First-principles data

KLiCdTe2 [I-4m2] was studied in hybrid DFT (HSE06), where its calculated energy band gap equals 2.23 eV.
C15 TaCo2 was studied in DFT (PBE), where its calculated energy band gap equals 0.00 eV.